Computed values

1. Re3HfS4Te4 [R3m]: DFT-PBEsol volume 22 Å³/atom
2. Zr-Ti-V-Pt compound ZrTiV$_3$Pt [No. 160]: HSE03 density of states within about 0.2 eV of the Fermi level 0.681 states/eV per atom
3. Mo-Zn compound MoZn [No. 139]: DFT-HSE06 density of states within about 0.2 eV of the Fermi level 0.250 states/eV per atom
4. Ru-Ni-Al compound Ru$_2$NiAl$_3$ [No. 123], +1.6% uniaxial strain along [001]: DFT-r2SCAN mean transverse strain -0.463 %
5. titanium tungsten oxide TiWO$_5$ [No. 38], -3% biaxial strain in the (010) plane: SevenNet-l3i5 (machine-learned potential) energy relative to the unstrained cell 37.07 meV/atom, mean in-plane stress, positive in tension -15.47 GPa
6. rutile MgF$_2$ [No. 136], -2% biaxial strain in the (001) plane: optB88-vdW (remark: doubtful: the differences between the cells may be largely numerical noise or rounding) lowest optical phonon at the zone centre (negative if imaginary) 61.06 cm⁻¹
7. anti-CdI2-type Ti$_2$O: PBEsol+DMFT largest lasting moment of a d shell in the paramagnet 0.067 μB, largest instantaneous moment of a d shell 1.575 μB, mass enhancement of the quasiparticles 1.222
8. Cd$_2$Hg$_2$S$_3$Te [No. 47]: DFT (LDA) calculated band gap 0.0 eV